Formula  Case  Method  Remark  E_act vs. separately adsorbed reactants [eV]
reaction CHCHCHCHC* + O* → CCHCHCHC* + OH* on the Rh(111) surface  -  RPBE//rev-vdW-DF2  -  1.39
reaction Ni(tmeda)Cl2* + SiI3* → Ni(tmeda)Cl* + SiClI3* on Ni/Si-terminated NiSi(111)  tmeda: tetramethylethylenediamine  r2SCAN+rVV10//rev-vdW-DF2  the same calculation in rev-vdW-DF2 missed its lab check; the path may rise further; only an estimate, as no saddle converged  0.72
surface reaction Mo(CH2CHCHCH2)* + O* = Mo* + CH2CHCH(CH2)O* on the (110) facet of Mo  -  RPBE//rev-vdW-DF2  the path may rise further; a much lower path may exist; only an estimate, as no saddle converged  3.03
the reaction RhF5* + AlH3F* → RhHF5* + AlH2F* on Al/Rh-terminated RhAl(110)  -  RPBE//rev-vdW-DF2  only an estimate, as no saddle converged; further bonds break past the saddle  1.78
the reaction Ru(EtCp)(dmpd)* + O* → Ru(CH3C(CH)CHC(CH2)CH3)(EtCp)* + OH* on Ru(0001) precovered with 7.5 O per nm²  1.59 nm² cell, dmpd: 2,4-dimethylpentadienyl  rev-vdW-DF2  this method missed its lab check on clean surfaces' barriers  0.76
surface reaction Al(C2H5)2* + TiF4* ⟶ Al(C2H5)2F* + TiF3* on the Al-terminated Al3Ti(110) slab  -  rev-vdW-DF2  this method missed its lab check; further bonds break past the saddle  0.63
surface reaction NH* + O* → OH* + N* on the Ir(211) surface  -  RPBE//rev-vdW-DF2  -  1.38
ZnCl + H → Zn + HCl (all species adsorbed on Co(0001))  -  rev-vdW-DF2  this method missed its lab check; probably too high; only an estimate, as no saddle converged  1.72
reaction Ti(CH3)* + H* → Ti* + CH4* on Si-terminated C54-TiSi2(111)  -  RPBE//rev-vdW-DF2  the saddle is only one stage's, and another may be higher; DFT didn't follow the whole path  0.39
Cu(acac)2(ad) + H(ad) → Cu(acac)(ad) + acacH(ad) on the (111) face of copper  Hacac: acetylacetone (enol), acac: acetylacetonate  r2SCAN+rVV10//rev-vdW-DF2  the same calculation in rev-vdW-DF2 missed its lab check; the saddle is only one stage's, and another may be higher; DFT didn't follow the whole path  0.85
reaction HCl* + O* → OH* + Cl* on Al-terminated γ-TiAl(110)  -  r2SCAN+rVV10//rev-vdW-DF2  the same calculation in rev-vdW-DF2 missed its lab check; the slab's lower magnetic state isn't used  0.06